DFT results

SevenNet-0 (machine-learned potential) run on Ni5In (P-62m, hexagonal), on the lattice of Cu5In finished: lowest Γ-point phonon frequency excluding acoustic modes (imaginary reported as negative) = 81.45 cm⁻¹
DD-r2SCANH run on LiMgP (P63mc) finished: calculated lowest direct bandgap = 3.308 eV
PBEsol run on SrS3 (Aea2), on the lattice of BaS3 (remark: without LO-TO splitting) finished: highest optical phonon frequency at Γ = 463 cm⁻¹
HSE06 run on Fe2AlSi (P4/mmm), -1.2% biaxial strain in the (100) plane finished: calculated VBM–CBM gap = 0.00 eV
AM05 run on LaPtAuIn (R3m) finished: electronic density of states near the Fermi level (within about 0.2 eV) = 0.546 states/eV per atom, mean Fermi velocity ⟨vF⟩ = 6.016 10⁵ m/s
r2SCAN run on AgNi5 (Pmmm, orthorhombic), on the lattice of AgCu5 finished: net spin moment = 0.60 μ_B/atom
MS0 run on IrPdCuGa (F-43m, cubic) finished: electronic density of states near the Fermi level (within about 0.2 eV) = 0.363 states/eV per atom, mean Fermi velocity ⟨vF⟩ = 5.571 10⁵ m/s
AM05 run on Sr2LuWO6 (C2/m) finished: electronic density of states near the Fermi level (within about 0.2 eV) = 0.332 states/eV per atom